{"compound": "TaPO5", "space_group": "P4/nmm", "method": "PBEsol", "incompressibility [GPa]": 148}
{"compound": "RhNb", "space_group": "P4/mmm", "system": "(101)-oriented surface, 4.6 Å thick film", "method": "PBEsol", "remark": "doubtful: the cells may differ in a second way, such as a distortion that only some of them made, so their differences needn't come from the stated change", "surface formation energy [J/m²]": 2.33}
{"compound": "Ni6Ir2Mn", "space_group": "P-1", "method": "MACE-MPA-0 (machine-learned potential)", "remark": "not the ground state", "formation energy per atom [eV/atom]": -0.05}
{"compound": "TiHfGe", "space_group": "P31m", "system": "Zr(Hf) center, substituted fraction x = 1/9", "method": "HSE06", "remark": "doubtful: it includes the strain energy of another functional's geometry", "energy of substitution [eV]": -0.24}
{"compound": "LiZnCl3", "space_group": "Cmc21", "system": "sheet, 3 layers", "method": "r2SCAN+D3(BJ)", "E_vac − E_VBM [eV]": 8.11}
{"compound": "Al3Cu2PtZr3", "space_group": "P31m", "system": "neutral v(Cu) center, vs. pure elements, 27 atoms/cell", "method": "PET-OMAD-S (machine-learned potential)", "ΔEf [eV]": 1.58}
{"compound": "GaPd2CaGe", "space_group": "P4/nmm", "system": "(100)-oriented surface, 4.2 Å thick film", "method": "vdW-DF-cx", "calculated E_gap [eV]": 0.00}
{"compound": "Cu2IrO5", "space_group": "C2/c", "system": "N(O) center (2-fold site), substituted fraction x = 1/30", "method": "r2SCAN", "energy of substitution [eV]": 2.80}
{"compound": "Bi3SbSTe5", "space_group": "Cm", "system": "neutral v(Bi) center (site 2 of 3), vs. pure elements, 30 atoms/cell", "method": "PBEsol+D3(BJ)", "remark": "doubtful: it includes the strain energy of another functional's geometry", "ΔEf [eV]": 3.31}
{"compound": "CrTi4CN4", "space_group": "C2/m", "method": "r2SCAN", "remark": "not the ground state", "unit-cell parameter a [Å]": 9.920, "unit cell dimension b [Å]": 2.995, "length of lattice vector c [Å]": 7.330}
{"compound": "Zr2O", "space_group": "P-3m1", "system": "(11-20)-oriented surface, 6.5 Å thick film", "method": "PBEsol", "surface formation energy [J/m²]": 1.99}
{"compound": "VBaS3", "system": "(110)-oriented film, approx. thickness 11 Å, Te instead of the outermost S", "method": "PBEsol", "electron work function [eV]": 3.92}